DFT results

a layer of atomic F on the Si-terminated Mo3Si(110) surface, 4.4 F atoms/nm² by rev-vdW-DF2 (remark: this method missed its lab check on pure metals) => reaction energy per F atom for HF(g) → F* + ½ H2(g), negative if exothermic -1.14 eV
a layer of atomic F on the Rh(100) surface, 10.4 F atoms/nm² by RPBE on rescaled rev-vdW-DF2 geometries (remark: the same calculation in rev-vdW-DF2 missed its lab check on pure metals) => reaction energy per F atom for HF(g) → F* + ½ H2(g), negative if exothermic 0.31 eV